## zircon-type ZrSiO4, substitutional Y on the Zr site next to substitutional F on the O site, charge 0, atom: Y with 7 O at 2.16 to 2.40 Å and 1 F at 2.33 Å, part of the defect
HSE06 ΔSCF on r2SCAN geometries results
remark: such values missed their lab check, which had only other elements
Y 3d BE shift referenced to the yttrium-on-zirconium defect with charge -1: 0.60 eV